Calculated properties

Ti3CrRu4(110) surface (space group P4/mmm), 10.7 Å film by r2SCAN -> average distance from each atom to its closest neighbor 2.574 angstrom, extent of the slab's atomic coordinates along the surface normal 8.750 angstrom, separation of the closest pair of atoms 2.468 angstrom
Sr2NiCu(11-20) surface (space group R3m), 6.2 Å film by r2SCAN -> work function Φ 2.93 eV
Zr2Sn3Se10 (space group C2/m), nanosheet, 2 layers by HSE12s -> EA 5.23 eV
Sr6TiO8 (space group Fm-3m), point defect Sc_{Sr}, 1 in 12 by PBEsol -> calculated largest E_g near the Fermi energy 3.325 eV, calculated HOMO-LUMO energy gap ΔE_HL 0.000 eV
Cu2HgSiS2Se2(110) surface (space group Fmm2), 8.3 Å film by r2SCAN -> E_vac − E_VBM 5.68 eV
Fe3Pt2Pd (space group P2/m), (001) surface, 19.6 Å film by mTASK -> net magnetization 1.83 Bohr magnetons per atom
SnSi2Ge3 (space group Pm), neutral O interstitial, 24-atom cell by r2SCAN -> calculated HOMO-LUMO energy gap ΔE_HL 0.193 eV
Ca2MgTe3 (space group Immm) by r2SCAN+D3(BJ) -> V/N 29.9 Å^3/atom
HgIn2Se2Te2 (space group C2), point defect Zn_{In} (site 1 of 2), 1 in 10 by PBEsol -> substitution energy E_sub 0.63 eV
BaMgGa3, thin (100)-oriented layer, about 14 Å thick by HISS -> average DOS within approximately ±0.2 eV of the Fermi level 0.368 states/eV per atom
NbWV2S8 (space group Pmm2), neutral Nb interstitial, 24-atom cell, from the pure elements by vdW-DF-cx (remark: doubtful: it includes the strain energy of another functional's geometry) -> defect formation energy -2.17 eV
Mg2AgGaSe4 (space group I-42m) by PBEsol -> electron effective mass 0.13 m_e